{"compound": "gallium nitride GaN", "system": "(P(N)–Be(Ga)) defect complex, charge 0, spin 1/2, about Cs symmetry, nucleus: Ga with 3 N at 1.92 to 1.93 Å and 1 P at 2.25 Å, 2.25 Å from the atom with the most spin", "method": "r2SCAN on HSE06 geometries", "remark": "the isotropic part lacks core polarization; in a test radical the isotropic part was over 25% off the all-electron value", "isotropic ⁶⁹Ga hyperfine coupling a [MHz]": -45.7, "axial ⁶⁹Ga hyperfine coupling b (A∥ = a + 2b) [MHz]": 3.25}